Computed values

Compound	Space group	Case	Theory	Remark	Result
HfZrO4	Pc, No. 7	C_O-C_O pair, polar orthorhombic phase, Hf and Zr in alternate (001) planes, charge +4, at a 4-fold site of O, C1 symmetry, local vibrational mode: the 4th highest of 4	r²SCAN	its lab check passed, but had no case like this; the structure may be metastable in r2SCAN; may lie within the host's longitudinal optical band	¹²C→¹³C isotope shift of the harmonic frequency with both defect C atoms substituted -14.5 cm⁻¹
wurtzite GaN	P63mc, No. 186	Mg_Ga-Si_Ga pair, charge 0, C1 symmetry, local vibrational mode: the 7th highest of 9, in a phonon gap	r²SCAN	its lab check passed, but had no case like this	isotopic shift Δν in the harmonic approximation (³⁰Si relative to ²⁸Si at the Si atom of the defect) -4.4 cm⁻¹; isotope shift of the harmonic wavenumber (²⁶Mg in place of ²⁴Mg at a nearby Mg) -3.1 cm-1